DFT results

the gas-phase ion-pair formation e⁻ + BH2(SMe) → BH2⁺ + SMe⁻ + e⁻ / ωB97M-V//ωB97X-D3(BJ) (remark: not checked against measurements) / thermochemical threshold Eth(0 K): 11.17 eV
dipolar dissociation (DD) channel e⁻ + Sb(NH2)3 → [NH2]⁻ + [Sb(NH2)2]⁺ + e⁻ (gas phase) / CCSD(T)//ωB97X-D3(BJ) (remark: not checked against measurements) / thermochemical threshold Eth(0 K): 8.66 eV
the gas-phase dissociative ionization e⁻ + SnCl3(NEtMe) → SnCl3⁺ + NEtMe + 2 e⁻ / ωB97M-V//ωB97X-D3(BJ) (remark: not checked against measurements) / thermochemical threshold Eth(0 K): 11.16 eV
gas-phase dissociative ionization e⁻ + ZnEt2(NCMe) → ZnEt2 + MeCN⁺ + 2 e⁻, NCMe: acetonitrile / B2GP-PLYP-D3(BJ)//ωB97X-D3(BJ) (remark: not checked against measurements) / thermochemical threshold Eth(0 K): 12.29 eV
gas-phase dissociative electron attachment e⁻ + Se(OEt)2 → Se(OEt) + OEt⁻ / ωB97M-V//ωB97X-D3(BJ) (remark: not checked against measurements) / thermochemical threshold Eth(0 K): 0.79 eV
process e⁻ + HfF4(OH2) → HfF4⁻ + H2O (DEA, gas phase) / B2GP-PLYP-D3(BJ)//ωB97X-D3(BJ) (remark: not checked against measurements) / thermochemical threshold Eth(0 K): 0.36 eV
gas-phase dissociative electron attachment e⁻ + Sn(vinyl)4 → Sn(vinyl)3⁻ + C2H3 / r2SCAN-D4//ωB97X-D3(BJ) (remark: not checked against measurements) / thermochemical threshold Eth(0 K): 1.01 eV
the gas-phase dissociative electron attachment e⁻ + TaCl4(NMe2) → TaCl3(NMe2)⁻ + Cl / PBE0-D3(BJ)//ωB97X-D3(BJ) (remark: not checked against measurements; a ground state's spin is unsure) / thermochemical threshold Eth(0 K): 2.78 eV
gas-phase dissociative ionization e⁻ + Sn(CH2Ph)Cl3 → SnCl3 + CH2Ph⁺ + 2 e⁻ / ωB97M-V//ωB97X-D3(BJ) (remark: not checked against measurements) / thermochemical threshold Eth(0 K): 9.59 eV
the gas-phase dissociative electron attachment e⁻ + SiMeI3 → SiI3 + CH3⁻ / PBE0-D3(BJ)//ωB97X-D3(BJ) (remark: not checked against measurements) / thermochemical threshold Eth(0 K): 3.56 eV
gas-phase dissociative ionization e⁻ + AlH2(OSiMe3) → AlH2 + OSiMe3⁺ (rearranged) + 2 e⁻ / CCSD(T)//ωB97X-D3(BJ) (remark: not checked against measurements) / thermochemical threshold Eth(0 K): 11.90 eV
electron-impact ion-pair formation from gas-phase Rh(CO)(PF3) producing Rh(PF3)⁻ and CO⁺ / PBE0-D3(BJ)//ωB97X-D3(BJ) (remark: not checked against measurements) / thermochemical threshold Eth(0 K): 14.34 eV
electron-induced dipolar dissociation of gaseous SeCl4 into Cl⁻ and SeCl3⁺ / r2SCAN-D4//ωB97X-D3(BJ) (remark: not checked against measurements) / thermochemical threshold Eth(0 K): 6.56 eV
fragmentation of gaseous VO(OH)3 into VO(OH)2 and OH⁻ upon electron capture / CCSD(T)//ωB97X-D3(BJ) (remark: not checked against measurements; some of this molecule's thresholds have a large triples correction) / thermochemical threshold Eth(0 K): 2.47 eV
gas-phase dissociative electron attachment e⁻ + InMe(tBu) → InMe⁻ + tBu / PBE0-D3(BJ)//ωB97X-D3(BJ) (remark: not checked against measurements) / thermochemical threshold Eth(0 K): 0.39 eV
gas-phase dissociative electron attachment e⁻ + MoO2(NEtMe) → MoO(NEtMe)⁻ + O / ωB97M-V//ωB97X-D3(BJ) (remark: not checked against measurements) / thermochemical threshold Eth(0 K): 5.64 eV